PET-MAD-S 1.6 (machine-learned potential) gives the V(Hf)⁰ defect in HfTaC2 (hafnium tantalum carbide) (space group R-3m, rhombohedral) (vs. pure elements, 28 atoms/cell) a formation enthalpy of 6.21 eV.
LDA predicts that the S(Se)⁰ defect (site 3 of 5) in Hf3SSe5 (space group P3m1, trigonal) (vs. pure elements, 36 atoms/cell) (remark: doubtful: it includes the strain energy of another functional's geometry) has a formation enthalpy of -0.53 eV.
PBE+D3(BJ) gives the V(S)⁰ defect (site 1 of 3) in ordered WS1.5Se0.5 (space group Pmm2, orthorhombic) (vs. pure elements, 24 atoms/cell) a formation enthalpy of 3.41 eV.
GGA-PBE predicts that the V(Hf)⁰ defect in monoclinic HfO2 (Hf-rich limit, 24-atom supercell) (remark: doubtful: it includes the strain energy of another functional's geometry) has a formation enthalpy of 16.18 eV.
PET-MAD-S 1.6+D3(BJ) (machine-learned potential) gives the H(i)⁰ defect in ordered Ge0.8Si0.2 (space group C2/m, monoclinic) (Si-rich limit, 30-atom supercell) a formation enthalpy of 1.35 eV.
r²SCAN gives the V(As)⁰ defect (site 1 of 2) in TiP-type ZrAs (Zr-rich limit, 32-atom supercell) (remark: doubtful: it includes the strain energy of another functional's geometry) a formation enthalpy of 1.36 eV.
TPSS predicts that the O(i)⁰ defect in lithium niobite (LiNbO2) (vs. pure elements, 32 atoms/cell) (remark: doubtful: it includes the strain energy of another functional's geometry) has a formation enthalpy of 2.54 eV.
GGA-PBEsol gives the P(Ga)⁰ defect in Ga2AlPAs2 (space group I-4m2, tetragonal) (vs. pure elements, 30 atoms/cell) a formation enthalpy of 2.45 eV.
MACE-MPA-0+D3(BJ) (machine-learned potential) gives the V(S)⁰ defect in tetragonal ZrOS (space group P4/nmm, tetragonal) (vs. pure elements, 24 atoms/cell) a formation enthalpy of 3.25 eV.
PBE+D3(BJ) gives the V(Hf)⁰ defect (next to 3 Se and 3 Te) in ordered HfS0.5SeTe0.5 (space group P3m1, trigonal) (vs. pure elements, 24 atoms/cell) a formation enthalpy of 4.75 eV.
SevenNet-0 (machine-learned potential) gives the Vac(Nb)⁰ defect in TaNbVN3 (tantalum niobium vanadium nitride) (space group P3, trigonal) (vs. pure elements, 36 atoms/cell) a formation enthalpy of 1.72 eV.
GGA-PBE predicts that a neutral S vacancy (site 1 of 3) in Cd6S3SeTe2 (space group P3m1) (36-atom cell, from the pure elements) has a formation enthalpy of 2.45 eV.